{"formula": "monoclinic hafnium(IV) oxide", "case": "H_{i}–Sc_{Hf} pair, M_tot = 1 μ_B at q = +1, M_tot = 0 μ_B at q = 0", "xc": "HSE06", "remark": "the host also self-traps holes; from an extrapolated curve; such barriers missed their lab check, and real ones can be far lower", "classical thermal barrier for hole capture from the 1D configuration-coordinate model, starting charge state 0 [eV]": 0.12, "non-radiative hole-capture barrier by Marcus theory, starting from charge state 0 [eV]": 0.14}